Q: What does PBEsol give for Ge2S3SeSn2 (Cm, No. 8) (+1% biaxial strain parallel to (001))?
A: The total energy per atom referenced to zero strain is 1.129 meV/atom and the mean in-plane normal stress in the tension-positive convention is 0.789 GPa.

Task: estimate the r²SCAN result for chalcopyrite cadmium germanium phosphide (I-42d, No. 122) (uniaxial strain ∥ [001]: -1.5%).
Answer: total energy per atom referenced to zero strain 0.921 meV/atom and axial stress under uniaxial loading (tensile positive) -0.858 GPa

Task: estimate the PET-OMAD-S (machine-learned potential) result for BIn2P3 (I-4m2, No. 119) (-2.4% biaxial strain parallel to (001)).
Answer: total energy per atom referenced to zero strain 9.625 meV/atom and mean in-plane normal stress in the tension-positive convention -3.292 GPa

Task: estimate the MS-PBEl result for O8ScV2Y (I-4, No. 82) (-1.5% biaxial strain parallel to (001)).
Answer: total energy per atom referenced to zero strain 5.124 meV/atom and mean in-plane normal stress in the tension-positive convention -4.518 GPa

Q: What does r²SCAN give for zinc-blende GaAs (F-43m) (+1.5% uniaxial strain along [001])?
A: The total energy per atom referenced to zero strain is 1.367 meV/atom and the axial stress under uniaxial loading (tensile positive) is 1.356 GPa.

Task: estimate the MS-B86bl result for C4Si3Ti (P3m1, No. 156) (uniaxial strain ∥ [0001]: +2.4%).
Answer: total energy per atom referenced to zero strain 8.310 meV/atom and axial stress under uniaxial loading (tensile positive) 9.999 GPa

Task: estimate the LDA result for ilmenite-type calcium stannate (+2% biaxial strain parallel to (0001)).
Answer: total energy per atom referenced to zero strain 9.809 meV/atom and mean in-plane normal stress in the tension-positive convention 5.914 GPa

Q: What does PBEsol give for AlNaSe2 (C2, No. 5) (uniaxial strain ∥ [010]: -2.4%)?
A: The total energy per atom referenced to zero strain is 1.290 meV/atom and the axial stress under uniaxial loading (tensile positive) is -0.475 GPa.

Task: estimate the PBEsol result for fluorite cadmium fluoride (uniaxial strain ∥ [111]: -1.5%).
Answer: total energy per atom referenced to zero strain 0.668 meV/atom and axial stress under uniaxial loading (tensile positive) -0.917 GPa

Task: estimate the LDA result for Se2Te (R-3m, No. 166) (uniaxial strain ∥ [1-100]: +1.5%).
Answer: total energy per atom referenced to zero strain 1.045 meV/atom and axial stress under uniaxial loading (tensile positive) 0.992 GPa

Q: What does HSE06 give for PbSi3CGe3 (Pmm2) (+2.4% biaxial strain in the (100) plane)?
A: The total energy per atom referenced to zero strain is 14.18 meV/atom and the mean in-plane normal stress in the tension-positive convention is 4.492 GPa.

Q: What does r2SCAN+rVV10 give for YTeH (P-6m2) (-3.6% uniaxial strain along [0001], other dimensions held)?
A: The total energy per atom referenced to zero strain is 13.12 meV/atom and the axial stress under uniaxial loading (tensile positive) is -6.086 GPa.

Q: What does MACE-MPA-0 (machine-learned potential) give for Ca4Cs2KRbSb4 (I4mm, No. 107) (uniaxial strain ∥ [100]: -1.5%)?
A: The total energy per atom referenced to zero strain is 0.948 meV/atom and the axial stress under uniaxial loading (tensile positive) is -0.497 GPa.

Task: estimate the rev-vdW-DF2 result for Al3GaP2Sb2 (P-4m2, No. 115) (uniaxial strain ∥ [001]: +1%).
Answer: total energy per atom referenced to zero strain 0.517 meV/atom and axial stress under uniaxial loading (tensile positive) 0.651 GPa

Q: What does LDA give for C2Ge7Sn (I-4m2, No. 119) (+2% biaxial strain parallel to (100))?
A: The total energy per atom referenced to zero strain is 7.658 meV/atom and the mean in-plane normal stress in the tension-positive convention is 3.391 GPa.

Q: What does LDA give for Cd4S3Te (Cm) (-1.5% uniaxial strain along [100], other dimensions held)?
A: The total energy per atom referenced to zero strain is 1.560 meV/atom and the axial stress under uniaxial loading (tensile positive) is -1.262 GPa.